amorphous Si3N4 with 4.3 F and 4.3 NH per nm², etch step (*N)SiF3 + Cl(g) → *N• + SiClF3(g) (Cl• breaking the last Si-N back bond, from the Si side; once the site has reacted with 2 HF), 1.16 nm² cell, Si site starting with 1.57, 1.58 and 1.58 Å bonds to F and one 1.67 Å bond to N / RPBE//r2SCAN+rVV10 (remark: r2SCAN+rVV10 missed its lab check on barriers; a higher saddle may lie on the way; its edge-sharing tetrahedra may be unusually reactive; one patch of a glass that a learned potential made; one site of one small amorphous model; semilocal DFT tends to lower or remove radicals' barriers; the product is barely a minimum; the surface is metastable, as it has a lower form) / backward barrier from the adsorbed product state: 0.09 eV